First-principles data

r2SCAN + spin-orbit coupling gives hexagonal Ca3C3Se (space group P-6m2) a valence spin splitting of 0.00 meV and a conduction spin splitting of 0.00 meV.
r2SCAN + spin-orbit coupling predicts that tetragonal Zr2Pd2AlBi (space group I-42d) has a valence spin splitting of 0.00 meV, a valence spin splitting coefficient α of 0.06 eV Å, a conduction spin splitting of 15 meV and a conduction spin splitting coefficient α of 0.35 eV Å.
r2SCAN+rVV10 predicts that K3Pu3SbSe8 (space group R-3m) has an electrons per atom (filled shells, K 3p) of 6.0, a band centre from the Fermi level (filled shells, K 3p) of -14.03 eV, an electrons per atom (filled shells, Pu 6d) of 2.1, an electrons per atom (filled shells, Pu 5f) of 5.2, a band centre from the Fermi level (filled shells, Pu 5f) of -1.25 eV and an electrons per atom (filled shells, Sb 5s) of 1.9.
r2SCAN gives SrPtAg (space group P21/c) an absorption of a small sphere in water (400 to 700 nm) of 20 μm²/μm³ and an absorption of a small sphere in water (700 to 1350 nm) of 8.1 μm²/μm³.